[r2SCAN] monoclinic In14O15 (Cm, #8): density = 5.89 g/cm³, cohesive energy = 4.18 eV/atom
[r2SCAN] rhombohedral MgNiO2 (R-3m, #166): density = 5.21 g/cm³, energy above competing phases = 22 meV/atom, cohesive energy = 5.08 eV/atom
[r2SCAN] hexagonal GaSiTm (P-6m2, #187): density = 7.88 g/cm³, energy above competing phases = 21 meV/atom, states at Fermi level = 0.19 per eV per atom
[r2SCAN] NiTe (R-3m): density = 7.57 g/cm³, energy above competing phases = 61 meV/atom, states at Fermi level = 0.55 per eV per atom [observed: NiTe (NiAs type, P63/mmc): density = 8.37 g/cm³ (powder, X-ray density)]
[r2SCAN] CsAlTiO4 (F-43m): density = 3.25 g/cm³, energy above competing phases = 30 meV/atom, cohesive energy = 5.95 eV/atom
[r2SCAN] tetragonal Be4Fe (I4/m, #87), ISPIN = 1: density = 3.69 g/cm³, cohesive energy = 3.99 eV/atom
[r²SCAN+rVV10] rhombohedral PtSSi (R3, #146): density = 8.72 g/cm³, energy above competing phases = 11 meV/atom, cohesive energy = 5.50 eV/atom
[r²SCAN+rVV10] NaBH4 (P42/nmc): density = 1.20 g/cm³, energy above competing phases = -85 meV/atom, cohesive energy = 3.19 eV/atom [observed: NaBH4 (cubic, Fm-3m): density = 1.074 g/cm³ (293 K)]
[r²SCAN+U] tetragonal NbO5W (P4/n, #85): density = 6.15 g/cm³, energy above competing phases = 65 meV/atom
[r2SCAN] tetragonal O4Sn3 (P42/mbc, #135): density = 5.94 g/cm³, energy above competing phases = 32 meV/atom, cohesive energy = 4.55 eV/atom
[r²SCAN+rVV10] GeRuS (Pmn21): density = 7.21 g/cm³, energy above competing phases = 20 meV/atom, cohesive energy = 5.12 eV/atom
[rev-vdW-DF2] tetragonal BiCa2O (I4/mcm, #140): density = 5.14 g/cm³, energy above competing phases = 92 meV/atom, states at Fermi level = 0.12 per eV per atom